- Si in Fd-3m, Pt on Si's site at the 30° Shockley partial, Burgers vector 1/6⟨112⟩, line along ⟨110⟩, glide plane (111), core structure: glide set, with its core atoms paired along the line, one defect per 15.4 Å of line: DFT-r2SCAN (remark: not checked against measurements) transition level above the bulk valence band (0/-1, at the core) 0.50 eV, transition level above the bulk valence band (+1/0, in the bulk) 0.25 eV, transition level above the bulk valence band (0/-1, in the bulk) 0.66 eV
- GaAs in F-43m, interstitial H at the As core of the 30° Shockley partial, Burgers vector 1/6⟨112⟩, line along ⟨110⟩, glide plane (111), core structure: glide set, with its core atoms paired along the line, one defect per 16.0 Å of line: DFT-r2SCAN (remark: not checked against measurements) transition level above the bulk valence band (+1/-1, in the bulk) 0.70 eV
- SiC in P6_3mc, P on Si's site at the C core of the basal 90° Shockley partial, 4H polytype, Burgers vector 1/3⟨1-100⟩, line along ⟨11-20⟩, glide plane (0001), core structure: glide set, with the double-period reconstruction, one defect per 12.3 Å of line: DFT-r2SCAN (remark: not checked against measurements) transition level above the bulk valence band (+1/-1, at the core) 2.11 eV
- GaN in P63mc, Na on Ga's site at the threading screw (c-type) dislocation, Burgers vector [0001], line along [0001], lowest core structure found, one defect per 10.4 Å of line: HSE06 on r2SCAN geometries (remark: not checked against measurements) transition level above the bulk valence band (-1/-2, in the bulk) 1.07 eV
- AlN in P6_3mc, Al vacancy at the threading screw (c-type) dislocation, b = [0001], line direction [0001], lowest-energy core found, one defect every 10.0 Å along the line: DFT-r2SCAN (remark: not checked against measurements) transition level above the bulk valence band (+1/-1, at the core) 2.33 eV, transition level above the bulk valence band (+1/0, in the bulk) 0.36 eV, transition level above the bulk valence band (0/-1, in the bulk) 1.51 eV, transition level above the bulk valence band (-1/-2, in the bulk) 1.90 eV, transition level above the bulk valence band (-2/-3, in the bulk) 2.48 eV